DFT results

| Compound | Symmetry | Functional | Remark | Result |
|---|---|---|---|---|
| hexagonal titanium nickel arsenide (TiNiAs) | P6_3/mmc | GGA-PBEsol | - | average volume per atom 14 Å³/atom |
| orthorhombic CuC2P3 | Cmcm | HSE06+D3(BJ) | doubtful: it relaxed to a cell whose proportions differ from the given one's by over 8% | ΔEf 1.0 eV atom⁻¹ |
| monoclinic ordered ReS1.5Se0.5 | Pm | vdW-DF-C09 | - | N(E) within ~0.2 eV of EF 0.279 states/eV per atom |
| Zr2Ni2AlSb | I-42d | r²SCAN | - | lowest q = 0 optical phonon frequency ν_opt (minus sign if imaginary) 105.0 cm⁻¹ |